Simulation summary

Calculations on Cr2NiB2 (Immm) with MACE-MPA-0 (machine-learned potential) yield a lowest ω_opt(Γ) (< 0 if imaginary) of 172.7 cm⁻¹. With PBEsol, we obtain for the (11-20) face of Rb4SeTe (#166) (5.8 Å thick film) an ionization potential (IP) of 3.3 eV. With HSE06, we obtain for neutral C in an interstitial position (C_{i}) in Nb8Rh (#139) (27-atom supercell, Rh-rich conditions) (remark: doubtful: it includes the strain energy of another functional's geometry) a formation energy E_f of -0.7 eV. Calculations on a neutral Cd vacancy in KCdCO3F (P-6c2) (42-atom cell) with HSE06 (remark: doubtful) yield a net magnetic moment of the simulation cell (spin only) of 2 μ_B. Calculations on Te-site Sb (Sb_{Te}) (site 3 of 4) in Mo3VTe8 (#187) (site fraction 1/24) with r2SCAN (remark: doubtful: the moment doesn't fit the electron count, so bands are partly filled on this k-mesh) yield a net magnetic moment of the simulation cell (spin only) of 2.875 μ_B and a max. atomic spin moment ms of 1.245 μ_B. Calculations on a neutral vacancy on the H sublattice (V_{H}) in beryllium dihydride (BeH2) (#122) (48-site supercell) with PBEsol (remark: doubtful) yield a theoretical largest spacing between adjacent energy levels near the Fermi level of 1.351 eV. Calculations on Sb substituting for Hg (site 3 of 3) in MgCd4Hg3S8 (P3m1) (1 in 9) with HSE06 (remark: doubtful: the run may have ended in a false, metastable or unconverged electronic or spin state) yield a theoretical largest spacing between adjacent energy levels near the Fermi level of 1.473 eV, a net magnetic moment of the simulation cell (spin only) of 0.000 μ_B and a max. atomic spin moment ms of 0.000 μ_B. Calculations on the (110) surface of Sr2ZnPAs (Cmc21) (16.3 Å film) with optB88-vdW yield a theoretical minimum vertical band gap of 0.657 eV. Calculations on Y3CuAl5 (#189) with PBEsol (remark: without LO-TO splitting) yield an ω_max(Γ) of 304 cm⁻¹. Calculations on F-site Se (Se_{F}) (site 3 of 5) in SrTaF7 (#11) (site fraction 1/28) with HSE06 (remark: doubtful) yield a theoretical largest spacing between adjacent energy levels near the Fermi level of 2.484 eV. Calculations on S-site Cl (Cl_{S}) (site 3 of 7) in TaW3S7Te (#156) (site fraction 1/28) with r2SCAN yield a near-Fermi-level density of states (DOS, window half-width ≈ 0.4 eV) of 0.259 states/eV per atom. Calculations on the (11-20) face of scandium monoselenide (ScSe) (#187) (16.3 Å thick film) with HSE06 yield an electron work function of 3.2 eV.